Simulation summary

Al5W (P6322), Al randomly substituted for W, 6.2 per 100 lattice sites, or 38% of the W sites | PBEsol | shortest distance from W to the nearest W: 4.82 Å | shortest distance from W to the nearest Al: 2.71 Å | shortest distance from Al to the nearest Al: 2.69 Å
WSi2 (I4/mmm), W randomly substituted for Si, 5.8 per 100 lattice sites, or 9% of the Si sites | PBEsol | shortest distance from W to the nearest W: 2.48 Å | shortest distance from W to the nearest Si: 2.39 Å | shortest distance from Si to the nearest Si: 2.41 Å